DFT results

| formula | symmetry | case | method | calculated bandgap energy [eV] | observed |
|---|---|---|---|---|---|
| CdBr2 | P63mc | sheet, 1 layer | HSE12s | 4.7 | bulk CdBr2 (R-3m): band gap = 4.5 eV |